Computed values

the defect chalcopyrite CdAl2S4(110) surface (I-4, #82) was studied in r²SCAN+rVV10, where its surface formation energy equals 0.85 J/m^2.
the orthorhombic Bi2TeSe2(301) surface (Pnma, #62) was studied in r²SCAN+rVV10, where its surface formation energy equals 0.32 J/m^2.